Computed values

crystal & case & method & remark & thermochemical threshold energy at 0 K [eV] \\
\hline
the gas-phase dissociative ionization e⁻ + Pt(MeCp)Me2(NH2) → Pt(MeCp)Me2⁺ + NH2 + 2 e⁻ & - & ωB97M-V//ωB97X-D3(BJ) & not checked against measurements & 8.82 \\
gas-phase ion-pair formation e⁻ + YPhCl2 → YPhCl⁺ + Cl⁻ + e⁻ & - & ωB97M-V//ωB97X-D3(BJ) & not checked against measurements & 7.59 \\
gas-phase ion-pair formation e⁻ + Mo(NCMe)2 → Mo(NCMe)⁻ + MeCN⁺ + e⁻ & NCMe: acetonitrile & PBE0-D3(BJ)//ωB97X-D3(BJ) & not checked against measurements; a ground state's spin is unsure & 12.98 \\
gas-phase dissociative ionization e⁻ + TaEtCl3 → TaEtCl2⁺ (rearranged) + Cl + 2 e⁻ & - & CCSD(T)//ωB97X-D3(BJ) & not checked against measurements & 11.30 \\